First-principles data

C at the Σ3 (112)[1-10] symmetric tilt grain boundary in fcc Cu, 1.6 solute atoms per nm²
functional: r2SCAN
remark: this method missed its lab check
ΔE_seg of the lowest-energy segregation site vs. the most stable bulk Cu site (negative = favourable): -0.57 eV